Calculated properties

compound & space group & theory & electronic permittivity & lowest optical vibration at Γ [cm⁻¹] & highest vibration at Γ, with the longitudinal shift [cm⁻¹] \\
\hline
Mg2CdSe3 & #36 & DFT (r2SCAN) & 4.80 & 46 & 324 \\